PmZn3P3 (P6_3/mmc, no. 194) / r2SCAN shifted to the HSE06 gap / static refractive index n(0) 3.40 / optical dielectric constant 11.6 / index of refraction at 589 nm 4.37 / double refraction at long wavelengths 0.064 / double refraction for 589 nm light 0.629 / direct optical absorption onset E_onset at 1 μm⁻¹ 1.92 eV
Na2PtO2 (Immm, no. 71) / r2SCAN shifted to the HSE06 gap / static refractive index n(0) 2.06 / optical dielectric constant 4.26 / index of refraction at 589 nm 2.15 / double refraction at long wavelengths 0.169 / double refraction for 589 nm light 0.184 / Abbe coefficient 17